formula, space group, theory, result, observed
Al2GaIn2As5, Imm2, r2SCAN, a 4.127 Å; b 4.131 Å; c-axis lattice parameter 29.27 Å, -
AmO2, Fm-3m, PBEsol, a 5.328 Å, "a = 5.38 Å (fluorite, 298 K)"
Sn2Ag, I4/mmm, r2SCAN, a 3.191 Å; c-axis lattice parameter 14.08 Å, -
Y2NiAl, P4/mmm, r2SCAN, a 3.443 Å; c-axis lattice parameter 7.216 Å; ρ 5.116 g/cm^3; mean NN distance 2.982 Å; average bond length from Al to its 14 closest atoms 3.291 Å, -